{"compound": "beta-Si3N4", "system": "B atom occupying a Si lattice site paired with a C atom occupying a Si lattice site, charge 0, spin 1/2, about C1 symmetry, nucleus: N with 2 Si at 1.72 Å, with the most spin", "method": "PBEsol on HSE06 geometries", "¹⁴N isotropic hyperfine coupling constant [MHz]": 16.8, "¹⁴N anisotropic hyperfine constant b (A∥ = a + 2b) [MHz]": 30.9, "C_Q(¹⁴N) [MHz]": 4.15, "N↑ − N↓ in the atom's Voronoi cell [electrons]": 0.651}
{"compound": "amorphous oxide with a metal composition of In:Ga:Zn = 4:2:3", "system": "Zn atom (bonded to 4 O; 2.66 Å from the defect) at an O vacancy holding one H (charge -1; as H on metal; the missing O was bonded to 2 In and 1 Ga; nearest metals Ga at 1.7 Å, In at 2.1 Å, Zn at 2.7 Å, In at 3.4 Å and Zn at 3.5 Å)", "method": "r2SCAN", "remark": "not checked against measurements; a learned potential made the glass; it may ionize in a larger cell; metals trap two of the electrons, and in HSE06 such forms are almost never as stable as charge +1; includes a lasting rearrangement of the glass; without the cell's charged background, about 0.2 eV higher per unit of positive charge; with the core hole its sign may differ", "Zn 1s binding energy shift without final-state effects, relative to the Zn average in the defect-free film [eV]": -0.52, "initial-state chemical shift of the Zn 1s XPS binding energy from the same atom's defect-free value [eV]": -0.23}